oxygen vacancy with an added hydrogen atom near the interface of monoclinic HfO$_2$(001) deposited on amorphous SiO$_2$, d = 1.5 Å from interface 1 into m-HfO$_2$ by DFT-r2SCAN (remark: one site in one model; the defect moves or rebonds away from this site; the passivant doesn't stay bonded at the defect; its depth differs with its charge; not checked against measurements) -> binding energy (positive if bound) relative to interstitial H 4.7 Å into the monoclinic HfO2 (Fermi level at the VBM of monoclinic HfO2) 0.10 eV, binding energy (positive if bound) relative to interstitial H 4.7 Å into the monoclinic HfO2 (Fermi level at mid-gap of monoclinic HfO2) 0.10 eV